DFT results

monoclinic RbS₂V [C2/c] | r²SCAN+rVV10 | Rb 4p PDOS per atom integrated over occupied states 6.0 | barycentre of the filled part of the Rb 4p band referenced to the valence band edge Ev -11.70 eV | V 3d PDOS per atom integrated over occupied states 3.8 | barycentre of the filled part of the V 3d band referenced to the valence band edge Ev -2.30 eV | S 3p PDOS per atom integrated over occupied states 4.8 | barycentre of the filled part of the S 3p band referenced to the valence band edge Ev -3.53 eV
C7H11NO5 [P-1] | r²SCAN+rVV10 | C 2p PDOS per atom integrated over occupied states 2.6 | barycentre of the filled part of the C 2p band referenced to the valence band edge Ev -5.40 eV | H 1s PDOS per atom integrated over occupied states 0.5 | barycentre of the filled part of the H 1s band referenced to the valence band edge Ev -6.37 eV | O 2p PDOS per atom integrated over occupied states 4.8 | barycentre of the filled part of the O 2p band referenced to the valence band edge Ev -3.56 eV
triclinic FeGa₂S₃Se [P1] | r2SCAN meta-GGA | Fe 3d PDOS per atom integrated over occupied states 6.4 | barycentre of the filled part of the Fe 3d band referenced to the valence band edge Ev -3.14 eV | Ga 4s PDOS per atom integrated over occupied states 1.0 | barycentre of the filled part of the Ga 4s band referenced to the valence band edge Ev -8.38 eV | Ga 4p PDOS per atom integrated over occupied states 1.7 | Se 4p PDOS per atom integrated over occupied states 4.6
HfAgAu4 [C2/m] | r2SCAN meta-GGA | Hf 5d PDOS per atom integrated over occupied states 3.1 | centroid of the occupied Hf 5d PDOS (EF = 0) -2.92 eV | Ag 4d PDOS per atom integrated over occupied states 9.8 | centroid of the occupied Ag 4d PDOS (EF = 0) -4.48 eV | Au 5d PDOS per atom integrated over occupied states 9.6 | centroid of the occupied Au 5d PDOS (EF = 0) -4.71 eV
monoclinic Pd₂Sr₅ [C2/c] | r2SCAN meta-GGA | Pd 4d PDOS per atom integrated over occupied states 9.7 | centroid of the occupied Pd 4d PDOS (EF = 0) -2.78 eV
monoclinic BiO₃Y [C2/c] | r2SCAN meta-GGA | Y 4d PDOS per atom integrated over occupied states 1.2 | barycentre of the filled part of the Y 4d band referenced to the valence band edge Ev -2.41 eV | Bi 6s PDOS per atom integrated over occupied states 1.7 | barycentre of the filled part of the Bi 6s band referenced to the valence band edge Ev -7.85 eV | Bi 6p PDOS per atom integrated over occupied states 1.4 | barycentre of the filled part of the Bi 6p band referenced to the valence band edge Ev -2.81 eV
tetragonal CoMgNRh₂ [P4/mmm] | r2SCAN meta-GGA | Co 3d PDOS per atom integrated over occupied states 7.7 | centroid of the occupied Co 3d PDOS (EF = 0) -2.64 eV | Rh 4d PDOS per atom integrated over occupied states 8.3 | centroid of the occupied Rh 4d PDOS (EF = 0) -2.77 eV | N 2p PDOS per atom integrated over occupied states 4.1 | centroid of the occupied N 2p PDOS (EF = 0) -7.07 eV
cubic CaLaSnZn [F4̄3m] | r2SCAN meta-GGA | La 5d PDOS per atom integrated over occupied states 2.6 | centroid of the occupied La 5d PDOS (EF = 0) -2.18 eV | La 4f PDOS per atom integrated over occupied states 0.2 | centroid of the occupied La 4f PDOS (EF = 0) -1.08 eV | Zn 3d PDOS per atom integrated over occupied states 10 | centroid of the occupied Zn 3d PDOS (EF = 0) -7.46 eV